{"compound": "PtFeCaSi2", "space_group": "I-4m2, no. 119", "method": "PBEsol+DMFT", "largest lasting magnetic moment of any d shell in the paramagnetic regime [μB]": 0.333, "highest instantaneous on-site magnetic moment of the d electrons [μB]": 1.735, "effective mass enhancement": 1.317}
{"compound": "Bi3S4", "space_group": "R-3m", "method": "HSE06+D3(BJ)", "theoretical E_gap [eV]": 0.00}
{"compound": "TiHf2Se6", "space_group": "R-3, no. 148", "method": "LDA", "remark": "doubtful: it includes the strain energy of another functional's geometry", "enthalpy of formation [eV/atom]": -1.29}
{"compound": "Co3MoW2", "space_group": "Pmm2, no. 25", "method": "HSE06", "enthalpy of formation [eV/atom]": 0.63}